DFT results

formula	case	method	remark	result
a-InGaZnO (In:Ga:Zn = 1:1:4)	Zn atom (bonded to 4 O; 3.63 Å from the defect) at an O vacancy holding one H (charge -1; as H on metal; the missing O was bonded to 4 Zn; nearest metals Zn at 1.9 Å, Zn at 2.1 Å, Zn at 2.1 Å, Zn at 2.8 Å and Zn at 3.0 Å)	DFT (r2SCAN)	such values missed their lab check; a learned potential made the glass; it may ionize in a larger cell; metals trap two of the electrons, and in HSE06 such forms are almost never as stable as charge +1	quadrupole coupling C_Q of ⁶⁷Zn 9.8 MHz; field-gradient asymmetry η 0.78
a-InGaZnO (In:Ga:Zn = 1:3:6)	Zn atom (with a share of the trapped electrons; neighbours O at 2.03, 2.03 and 2.05 Å; nearest metal Zn at 2.49 Å; 2.82 Å from the defect) at an O vacancy holding one H (charge -1; as H on metal; the missing O was bonded to 1 In and 2 Zn; nearest metals Zn at 1.8 Å, In at 2.1 Å, Zn at 2.8 Å, Zn at 2.8 Å and Zn at 3.0 Å)	LAK on r²SCAN geometries	such values missed their lab check; a learned potential made the glass; it may ionize in a larger cell; metals trap two of the electrons, and in HSE06 such forms are almost never as stable as charge +1; the sign means little, as η is near 1	quadrupole coupling C_Q of ⁶⁷Zn -12.0 MHz; field-gradient asymmetry η 0.85
a-InGaZnO (In:Ga:Zn = 2:1:3)	Zn atom (bonded to 4 O at 1.91 to 2.22 Å), defect-free, quenched sample 2	LAK on r²SCAN geometries	such values missed their lab check; a learned potential made the glass	quadrupole coupling C_Q of ⁶⁷Zn 30.5 MHz
amorphous In-Ga-Zn oxide (In:Ga:Zn = 1:1:2)	Zn atom (bonded to 4 O; 3.07 Å from the defect) at interstitial H (charge -1; as H on metal; nearest metals Zn at 1.7 Å, In at 2.0 Å, Zn at 2.5 Å, Ga at 3.1 Å and Zn at 3.1 Å)	LAK on r²SCAN geometries	such values missed their lab check; a learned potential made the glass; usually not the lowest form at this charge	quadrupole coupling C_Q of ⁶⁷Zn 26.0 MHz
a-InGaZnO (In:Ga:Zn = 1:3:2)	Zn atom (bonded to 6 O; to 4 O without the defect; 3.99 Å from the defect) at an O vacancy (charge +2; the missing O was bonded to 3 Ga; nearest metals Ga at 1.7 Å, Ga at 1.9 Å, Zn at 3.1 Å, Zn at 3.3 Å and Ga at 3.4 Å)	DFT (r2SCAN)	such values missed their lab check; a learned potential made the glass; includes a lasting rearrangement of the glass	quadrupole coupling C_Q of ⁶⁷Zn 17.0 MHz; field-gradient asymmetry η 0.51
amorphous In-Ga-Zn oxide (In:Ga:Zn = 2:1:1)	Zn atom (bonded to 5 O; 2.46 Å from the defect) at interstitial H (charge +1; as a hydroxyl; nearest metals Ga at 2.3 Å, Zn at 2.5 Å, In at 2.7 Å, Ga at 2.7 Å and Zn at 2.8 Å)	HSE06 on r²SCAN geometries	such values missed their lab check; a learned potential made the glass; the sign means little, as η is near 1	quadrupole coupling C_Q of ⁶⁷Zn -28.0 MHz
a-InGaZnO (In:Ga:Zn = 5:1:6)	Zn atom (bonded to 4 O; 3.07 Å from the defect) at an O vacancy holding one H (charge -1; as H on metal; the missing O was bonded to 2 In and 2 Zn; nearest metals Zn at 1.9 Å, In at 2.1 Å, In at 2.1 Å, Zn at 2.5 Å and In at 3.2 Å)	LAK on r²SCAN geometries	such values missed their lab check; a learned potential made the glass; it may ionize in a larger cell; metals trap two of the electrons, and in HSE06 such forms are almost never as stable as charge +1	quadrupole coupling C_Q of ⁶⁷Zn 9.7 MHz
amorphous In-Zn oxide (In:Zn = 1:1)	Zn atom (bonded to 4 O; 2.45 Å from the defect) at an O vacancy (charge 0; the missing O was bonded to 1 In and 3 Zn; nearest metals In at 1.5 Å, Zn at 1.7 Å, Zn at 2.4 Å, Zn at 2.4 Å and In at 3.4 Å)	HSE06 on r²SCAN geometries	such values missed their lab check; a learned potential made the glass	quadrupole coupling C_Q of ⁶⁷Zn 29.6 MHz
amorphous In-Ga-Zn oxide (In:Ga:Zn = 3:1:1)	Zn atom (bonded to 4 O; 3.40 Å from the defect) at interstitial H (charge -1; as H on metal; nearest metals In at 1.9 Å, In at 2.0 Å, In at 2.7 Å, Zn at 2.9 Å and In at 3.2 Å)	LAK on r²SCAN geometries	such values missed their lab check; a learned potential made the glass; usually not the lowest form at this charge; includes a lasting rearrangement of the glass	quadrupole coupling C_Q of ⁶⁷Zn 32.7 MHz
amorphous indium zinc oxide with an atomic In:Zn ratio of 1:2	Zn atom (bonded to 4 O at 1.91 to 2.28 Å), defect-free, quenched sample 1	HSE06 on r²SCAN geometries	such values missed their lab check; a learned potential made the glass	quadrupole coupling C_Q of ⁶⁷Zn 52.3 MHz
amorphous InGaZnO4 generated with a cooling rate of 3 K/ps	Zn atom (bonded to 5 O; 3.60 Å from the defect) at interstitial H (charge -1; as H on metal; nearest metals Zn at 1.8 Å, In at 2.0 Å, In at 2.4 Å, Ga at 2.7 Å and Ga at 2.7 Å)	DFT (r2SCAN)	such values missed their lab check; a learned potential made the glass; usually not the lowest form at this charge	quadrupole coupling C_Q of ⁶⁷Zn -16.9 MHz; field-gradient asymmetry η 0.84
a-InGaZnO (In:Ga:Zn = 5:1:3)	Zn atom (bonded to 5 O; 3.55 Å from the defect) at an O vacancy (charge 0; the missing O was bonded to 2 In, 1 Ga and 1 Zn; nearest metals Ga at 1.7 Å, Zn at 1.7 Å, In at 2.5 Å, In at 3.0 Å and Ga at 3.5 Å)	LAK on r²SCAN geometries	such values missed their lab check; a learned potential made the glass	quadrupole coupling C_Q of ⁶⁷Zn -12.1 MHz
amorphous gallium zinc oxide with an atomic Ga:Zn ratio of 1:1	Zn atom (with a share of the trapped electrons; neighbours O at 1.99 and 2.01 Å; nearest metal Ga at 2.41 Å; 2.21 Å from the defect) at an O vacancy holding one H (charge -1; as H on metal; the missing O was bonded to 2 Ga and 2 Zn; nearest metals Zn at 1.9 Å, Ga at 2.1 Å, Ga at 2.1 Å, Zn at 2.2 Å and Zn at 3.2 Å)	LAK on r²SCAN geometries	such values missed their lab check; a learned potential made the glass; metals trap two of the electrons, and in HSE06 such forms are almost never as stable as charge +1	quadrupole coupling C_Q of ⁶⁷Zn 46.7 MHz; field-gradient asymmetry η 0.46
amorphous Ga-Zn oxide (Ga:Zn = 1:2)	Zn atom (bonded to 5 O; to 4 O without the defect; 2.55 Å from the defect) at interstitial H (charge +1; as a hydroxyl; nearest metals Zn at 2.5 Å, Zn at 2.5 Å, Zn at 2.7 Å, Zn at 2.9 Å and Zn at 3.2 Å)	LAK on r²SCAN geometries	such values missed their lab check; a learned potential made the glass; includes a lasting rearrangement of the glass	quadrupole coupling C_Q of ⁶⁷Zn -18.9 MHz
a-InGaZnO (In:Ga:Zn = 10:1:1)	Zn atom (bonded to 4 O; 3.44 Å from the defect) at interstitial H (charge -1; as a hydroxyl; nearest metals In at 2.5 Å, In at 2.6 Å, In at 2.8 Å, In at 2.8 Å and Zn at 3.4 Å)	LAK on r²SCAN geometries	such values missed their lab check; a learned potential made the glass; it may ionize in a larger cell; metals trap two of the electrons, and in HSE06 such forms are almost never as stable as charge +1; the sign means little, as η is near 1	quadrupole coupling C_Q of ⁶⁷Zn -17.7 MHz
a-InGaZnO (In:Ga:Zn = 3:1:2)	Zn atom (bonded to 5 O; 3.45 Å from the defect) at interstitial H (charge -1; as H on metal; nearest metals In at 1.8 Å, Ga at 2.2 Å, Zn at 2.3 Å, In at 3.1 Å and In at 3.3 Å)	LAK on r²SCAN geometries	such values missed their lab check; a learned potential made the glass; usually not the lowest form at this charge	quadrupole coupling C_Q of ⁶⁷Zn -19.8 MHz